[r²SCAN+rVV10] supported cluster of 3 platinum atoms on bare β-Mo2N(001), lowest form found, unreacted with the surface (remark: this method missed its lab check; rests on an intact structure that is metastable against reacting with the surface; the slab's magnetism may be an artefact; the flat form isn't level): average adatom–adatom binding energy per atom of the cluster, isolated-adatom reference (positive = attractive) = -0.22 eV, binding energy of one atom to the rest of the adsorbed cluster, relative to an isolated adatom (positive if bound) = 0.82 eV, formation energy per metal atom (reference: bulk metal) = 0.20 eV, cluster binding energy per atom with respect to atoms in vacuum (> 0 if bound) = 5.91 eV
[rev-vdW-DF2] adsorbed Mo cluster of 6 atoms on fluorinated alpha-Al2O3 (0001) having 15.3 F/nm² in bridging positions, lowest form found, unreacted with the surface (remark: the same calculation in r2SCAN+rVV10 missed its lab check): average adatom–adatom binding energy per atom of the cluster, isolated-adatom reference (positive = attractive) = 3.48 eV, formation energy per metal atom (reference: bulk metal) = 3.14 eV, cluster binding energy per atom with respect to atoms in vacuum (> 0 if bound) = 3.62 eV, energy cost of dividing into two surface-bound clusters with 4 and 2 atoms = 5.17 eV, energy cost of dividing into two surface-bound clusters with 3 and 3 atoms = 6.91 eV
[rev-vdW-DF2] 3-atom Mo cluster on hydroxylated monoclinic HfO2(-111), with 2.3 terminal OH and 2.3 bridging OH per nm², lowest form found, unreacted with the surface (remark: the same calculation in r2SCAN+rVV10 missed its lab check): average adatom–adatom binding energy per atom of the cluster, isolated-adatom reference (positive = attractive) = 1.91 eV, binding energy of one atom to the rest of the adsorbed cluster, relative to an isolated adatom (positive if bound) = 2.60 eV, formation energy per metal atom (reference: bulk metal) = 3.03 eV, cluster binding energy per atom with respect to atoms in vacuum (> 0 if bound) = 3.72 eV
[r²SCAN+rVV10] W_5 cluster on an h-BN monolayer, lowest form found, unreacted with the surface (remark: this method missed its lab check): average adatom–adatom binding energy per atom of the cluster, isolated-adatom reference (positive = attractive) = 3.86 eV, binding energy of one atom to the rest of the adsorbed cluster, relative to an isolated adatom (positive if bound) = 5.89 eV, formation energy per metal atom (reference: bulk metal) = 4.15 eV, cluster binding energy per atom with respect to atoms in vacuum (> 0 if bound) = 4.20 eV, energy cost of dividing into two surface-bound clusters with 3 and 2 atoms = 6.59 eV
[GGA-PBEsol] a 5-atom Cu cluster on β-Si3N4(10-10) with 4.5 NH2 and 4.5 NH per nm², lowest form found, unreacted with the surface (remark: the same calculation in r2SCAN+rVV10 missed its lab check; may include a change of the surface itself): average adatom–adatom binding energy per atom of the cluster, isolated-adatom reference (positive = attractive) = 1.42 eV
[RPBE] Ni_6 cluster on the clean distorted cubic TaN(100) surface, lowest form found, unreacted with the surface (remark: the same calculation in r2SCAN+rVV10 missed its lab check; rests on an intact structure that is metastable against reacting with the surface; a soft, vacancy-free slab, unlike the real crystal; the flat form isn't level): average adatom–adatom binding energy per atom of the cluster, isolated-adatom reference (positive = attractive) = 0.68 eV, binding energy of one atom to the rest of the adsorbed cluster, relative to an isolated adatom (positive if bound) = 1.10 eV, formation energy per metal atom (reference: bulk metal) = 0.72 eV, cluster binding energy per atom with respect to atoms in vacuum (> 0 if bound) = 3.41 eV, energy cost of dividing into two surface-bound clusters with 4 and 2 atoms = 1.36 eV, energy cost of dividing into two surface-bound clusters with 3 and 3 atoms = 1.47 eV
[HSE06+D3(BJ)//r²SCAN+rVV10] 6-atom nickel nucleus on the clean MgO(100) surface, lowest form found, unreacted with the surface (remark: the same calculation in r2SCAN+rVV10 missed its lab check; the program warned about an electronic state): average adatom–adatom binding energy per atom of the cluster, isolated-adatom reference (positive = attractive) = 1.12 eV
[rev-vdW-DF2] 2-atom molybdenum nucleus on the clean GaAs(110) surface, lowest form found, including any reaction with the surface (remark: the same calculation in r2SCAN+rVV10 missed its lab check; it reacts with the surface, and a lower structure may well be missing): average adatom–adatom binding energy per atom of the cluster, isolated-adatom reference (positive = attractive) = 0.95 eV, formation energy per metal atom (reference: bulk metal) = 2.39 eV, cluster binding energy per atom with respect to atoms in vacuum (> 0 if bound) = 4.37 eV
[r²SCAN+rVV10] Rh cluster with 2 atoms on Ti(0001), lowest form found, unreacted with the surface (remark: this method missed its lab check; the slab's magnetism may be an artefact): average adatom–adatom binding energy per atom of the cluster, isolated-adatom reference (positive = attractive) = 0.17 eV, binding energy of one atom to the rest of the adsorbed cluster, relative to an isolated adatom (positive if bound) = 0.35 eV, formation energy per metal atom (reference: bulk metal) = -0.70 eV, cluster binding energy per atom with respect to atoms in vacuum (> 0 if bound) = 6.48 eV
[RPBE] adsorbed Cu 5-mer on O-modified Mo(110) (2×1 adlayer, θ = 1/2, threefold-coordinated sites), lowest form found, unreacted with the surface (remark: the same calculation in r2SCAN+rVV10 missed its lab check; a larger cell may hold a lower, longer shape): average adatom–adatom binding energy per atom of the cluster, isolated-adatom reference (positive = attractive) = 0.16 eV, binding energy of one atom to the rest of the adsorbed cluster, relative to an isolated adatom (positive if bound) = 0.12 eV, formation energy per metal atom (reference: bulk metal) = 0.73 eV, cluster binding energy per atom with respect to atoms in vacuum (> 0 if bound) = 2.31 eV
[rev-vdW-DF2] Al_3 cluster supported on a WSe2 monolayer, lowest form found, unreacted with the surface (remark: the same calculation in r2SCAN+rVV10 missed its lab check): average adatom–adatom binding energy per atom of the cluster, isolated-adatom reference (positive = attractive) = 0.55 eV, binding energy of one atom to the rest of the adsorbed cluster, relative to an isolated adatom (positive if bound) = 1.06 eV, formation energy per metal atom (reference: bulk metal) = 1.72 eV, cluster binding energy per atom with respect to atoms in vacuum (> 0 if bound) = 1.62 eV
[r²SCAN+rVV10] a 2-atom Cu cluster on monolayer 1T-PtSe2, lowest form found, unreacted with the surface (remark: this method missed its lab check): average adatom–adatom binding energy per atom of the cluster, isolated-adatom reference (positive = attractive) = 0.11 eV, binding energy of one atom to the rest of the adsorbed cluster, relative to an isolated adatom (positive if bound) = 0.22 eV, formation energy per metal atom (reference: bulk metal) = 1.89 eV, cluster binding energy per atom with respect to atoms in vacuum (> 0 if bound) = 2.24 eV
[r²SCAN+rVV10] a 3-atom In cluster on bare tetragonal W2N(001), of the β-Mo2N type, lowest form found, unreacted with the surface (remark: this method missed its lab check; the program warned about an electronic state; the slab's magnetism may be an artefact; the surface is metastable, as it has a lower form): average adatom–adatom binding energy per atom of the cluster, isolated-adatom reference (positive = attractive) = 0.01 eV, binding energy of one atom to the rest of the adsorbed cluster, relative to an isolated adatom (positive if bound) = 0.26 eV, cluster binding energy per atom with respect to atoms in vacuum (> 0 if bound) = 3.52 eV
[r²SCAN+rVV10] Pt_4 on O-terminated TiN(111), O filling every site of the next N layer, lowest form found, unreacted with the surface (remark: this method missed its lab check; a larger cell may hold a lower, longer shape; rests on an intact structure that is metastable against reacting with the surface; an idealized termination): average adatom–adatom binding energy per atom of the cluster, isolated-adatom reference (positive = attractive) = 1.89 eV, binding energy of one atom to the rest of the adsorbed cluster, relative to an isolated adatom (positive if bound) = 2.78 eV, formation energy per metal atom (reference: bulk metal) = 2.43 eV, cluster binding energy per atom with respect to atoms in vacuum (> 0 if bound) = 3.68 eV, energy cost of dividing into two surface-bound clusters with 2 and 2 atoms = 4.29 eV
[RPBE] 3-atom tungsten nucleus on the clean ZrN(100) surface, lowest form found, unreacted with the surface (remark: the same calculation in r2SCAN+rVV10 missed its lab check): average adatom–adatom binding energy per atom of the cluster, isolated-adatom reference (positive = attractive) = 1.28 eV, binding energy of one atom to the rest of the adsorbed cluster, relative to an isolated adatom (positive if bound) = 1.79 eV, formation energy per metal atom (reference: bulk metal) = 2.85 eV, cluster binding energy per atom with respect to atoms in vacuum (> 0 if bound) = 4.81 eV
[r²SCAN+rVV10] Rh cluster with 5 atoms on Cu(100), lowest form found, unreacted with the surface (remark: this method missed its lab check; the program warned about an electronic state): average adatom–adatom binding energy per atom of the cluster, isolated-adatom reference (positive = attractive) = 0.69 eV, formation energy per metal atom (reference: bulk metal) = 1.00 eV, cluster binding energy per atom with respect to atoms in vacuum (> 0 if bound) = 4.79 eV, energy cost of dividing into two surface-bound clusters with 3 and 2 atoms = 1.19 eV
[r²SCAN+rVV10] Ir_2 on the (101) surface of α-cristobalite SiO2 bearing 4.9 Cl atoms per nm², lowest form found, unreacted with the surface (remark: this method missed its lab check; an atom lies within the surface; rests on an intact structure that is metastable against reacting with the surface): average adatom–adatom binding energy per atom of the cluster, isolated-adatom reference (positive = attractive) = 1.13 eV, binding energy of one atom to the rest of the adsorbed cluster, relative to an isolated adatom (positive if bound) = 2.26 eV, formation energy per metal atom (reference: bulk metal) = 4.85 eV, cluster binding energy per atom with respect to atoms in vacuum (> 0 if bound) = 2.73 eV
[RPBE] a 4-atom Mg cluster on W(110), lowest form found, unreacted with the surface (remark: the same calculation in r2SCAN+rVV10 missed its lab check): average adatom–adatom binding energy per atom of the cluster, isolated-adatom reference (positive = attractive) = 0.07 eV, formation energy per metal atom (reference: bulk metal) = -0.50 eV, cluster binding energy per atom with respect to atoms in vacuum (> 0 if bound) = 1.84 eV, energy cost of dividing into two surface-bound clusters with 2 and 2 atoms = 0.16 eV
[r²SCAN+rVV10] 2-atom Rh cluster on the clean buckled-dimer Ge(100)-p(2×2) surface, lowest form found, including any reaction with the surface (remark: this method missed its lab check; an atom lies within the surface; may include a change of the surface itself; it reacts with the surface, and a lower structure may well be missing): average adatom–adatom binding energy per atom of the cluster, isolated-adatom reference (positive = attractive) = 0.68 eV
[r²SCAN+rVV10] Rh_3 cluster supported on a MoS2 monolayer, lowest form found, unreacted with the surface (remark: this method missed its lab check; rests on an intact structure that is metastable against reacting with the surface): average adatom–adatom binding energy per atom of the cluster, isolated-adatom reference (positive = attractive) = 0.54 eV, binding energy of one atom to the rest of the adsorbed cluster, relative to an isolated adatom (positive if bound) = 0.94 eV, formation energy per metal atom (reference: bulk metal) = 2.28 eV, cluster binding energy per atom with respect to atoms in vacuum (> 0 if bound) = 3.51 eV
[rev-vdW-DF2] Ir_2 cluster on Si(100)-(2×1) with Cl on both dimer atoms, one apiece, lowest form found, including any reaction with the surface (remark: the same calculation in r2SCAN+rVV10 missed its lab check; an atom lies within the surface; may include a change of the surface itself; includes the cost of raising sunken adatoms to the surface; it reacts with the surface, and a lower structure may well be missing): average adatom–adatom binding energy per atom of the cluster, isolated-adatom reference (positive = attractive) = 0.41 eV
[GGA-PBEsol] Pt cluster with 3 atoms on Ta(110), lowest form found, unreacted with the surface (remark: the same calculation in r2SCAN+rVV10 missed its lab check): average adatom–adatom binding energy per atom of the cluster, isolated-adatom reference (positive = attractive) = -0.01 eV, binding energy of one atom to the rest of the adsorbed cluster, relative to an isolated adatom (positive if bound) = 0.04 eV, formation energy per metal atom (reference: bulk metal) = -1.23 eV
[r²SCAN+rVV10] 5-atom rhodium nucleus on the clean NiAl(110) surface, lowest form found, unreacted with the surface (remark: this method missed its lab check): average adatom–adatom binding energy per atom of the cluster, isolated-adatom reference (positive = attractive) = 0.41 eV, formation energy per metal atom (reference: bulk metal) = 0.78 eV, cluster binding energy per atom with respect to atoms in vacuum (> 0 if bound) = 5.01 eV, energy cost of dividing into two surface-bound clusters with 3 and 2 atoms = 0.75 eV
[GGA-PBEsol] Ni_5/Gr, lowest form found, unreacted with the surface (remark: the same calculation in r2SCAN+rVV10 missed its lab check): average adatom–adatom binding energy per atom of the cluster, isolated-adatom reference (positive = attractive) = 1.12 eV, binding energy of one atom to the rest of the adsorbed cluster, relative to an isolated adatom (positive if bound) = 1.44 eV, formation energy per metal atom (reference: bulk metal) = 2.24 eV, cluster binding energy per atom with respect to atoms in vacuum (> 0 if bound) = 3.21 eV, energy cost of dividing into two surface-bound clusters with 3 and 2 atoms = 3.03 eV
[r²SCAN+rVV10] 3-atom titanium cluster supported on the bare (10-10) surface of wurtzite ZnO, lowest form found, including any reaction with the surface (remark: this method missed its lab check; it reacts with the surface, and a lower structure may well be missing): average adatom–adatom binding energy per atom of the cluster, isolated-adatom reference (positive = attractive) = 0.19 eV, formation energy per metal atom (reference: bulk metal) = -2.01 eV, cluster binding energy per atom with respect to atoms in vacuum (> 0 if bound) = 6.89 eV
[RPBE] a 4-atom Ti cluster on Ru(0001), lowest form found, unreacted with the surface (remark: the same calculation in r2SCAN+rVV10 missed its lab check): average adatom–adatom binding energy per atom of the cluster, isolated-adatom reference (positive = attractive) = -0.09 eV, binding energy of one atom to the rest of the adsorbed cluster, relative to an isolated adatom (positive if bound) = -0.27 eV, formation energy per metal atom (reference: bulk metal) = -0.71 eV, cluster binding energy per atom with respect to atoms in vacuum (> 0 if bound) = 5.52 eV, energy cost of dividing into two surface-bound clusters with 2 and 2 atoms = -0.15 eV
[GGA-PBEsol] 2-atom iridium nucleus on the clean GaN(10-10) surface, lowest form found, unreacted with the surface (remark: the same calculation in r2SCAN+rVV10 missed its lab check): average adatom–adatom binding energy per atom of the cluster, isolated-adatom reference (positive = attractive) = 1.18 eV, binding energy of one atom to the rest of the adsorbed cluster, relative to an isolated adatom (positive if bound) = 2.37 eV, formation energy per metal atom (reference: bulk metal) = 2.99 eV, cluster binding energy per atom with respect to atoms in vacuum (> 0 if bound) = 5.39 eV
[r²SCAN+rVV10] a 3-atom Pt cluster on 4H-SiC(0001), with one H on each top Si atom, lowest form found, including any reaction with the surface (remark: this method missed its lab check; it reacts with the surface, and a lower structure may well be missing): average adatom–adatom binding energy per atom of the cluster, isolated-adatom reference (positive = attractive) = 0.84 eV, formation energy per metal atom (reference: bulk metal) = 1.00 eV, cluster binding energy per atom with respect to atoms in vacuum (> 0 if bound) = 5.11 eV
[r²SCAN+rVV10] 1T-SnS2-monolayer-supported Cu3 cluster, lowest form found, unreacted with the surface (remark: this method missed its lab check; a much lower form may have been missed; rests on an intact structure that is metastable against reacting with the surface): average adatom–adatom binding energy per atom of the cluster, isolated-adatom reference (positive = attractive) = -0.51 eV, binding energy of one atom to the rest of the adsorbed cluster, relative to an isolated adatom (positive if bound) = -1.16 eV, formation energy per metal atom (reference: bulk metal) = 1.47 eV, cluster binding energy per atom with respect to atoms in vacuum (> 0 if bound) = 2.66 eV
[r²SCAN+rVV10] 4-atom platinum nucleus on the clean TaC(100) surface, lowest form found, unreacted with the surface (remark: this method missed its lab check): average adatom–adatom binding energy per atom of the cluster, isolated-adatom reference (positive = attractive) = 0.51 eV, binding energy of one atom to the rest of the adsorbed cluster, relative to an isolated adatom (positive if bound) = 0.65 eV, formation energy per metal atom (reference: bulk metal) = 0.53 eV, cluster binding energy per atom with respect to atoms in vacuum (> 0 if bound) = 5.58 eV, energy cost of dividing into two surface-bound clusters with 2 and 2 atoms = 0.65 eV
[RPBE] W cluster with 3 atoms on Pt(111), lowest form found, unreacted with the surface (remark: the same calculation in r2SCAN+rVV10 missed its lab check): average adatom–adatom binding energy per atom of the cluster, isolated-adatom reference (positive = attractive) = 0.23 eV, binding energy of one atom to the rest of the adsorbed cluster, relative to an isolated adatom (positive if bound) = 1.02 eV, formation energy per metal atom (reference: bulk metal) = 1.53 eV, cluster binding energy per atom with respect to atoms in vacuum (> 0 if bound) = 6.12 eV
[RPBE] a 3-atom Ir cluster on bare RuAl(110), lowest form found, unreacted with the surface (remark: the same calculation in r2SCAN+rVV10 missed its lab check): average adatom–adatom binding energy per atom of the cluster, isolated-adatom reference (positive = attractive) = 0.42 eV, binding energy of one atom to the rest of the adsorbed cluster, relative to an isolated adatom (positive if bound) = 0.47 eV, formation energy per metal atom (reference: bulk metal) = 0.80 eV, cluster binding energy per atom with respect to atoms in vacuum (> 0 if bound) = 5.73 eV